r2SCAN meta-GGA gives mode I cleavage on (311) in cubic aluminum in Fm-3m (remark: this method missed its lab check; leaves out plastic flow and lattice trapping) a critical mode-I stress intensity factor from the Griffith criterion of 0.53 MPa m^0.5.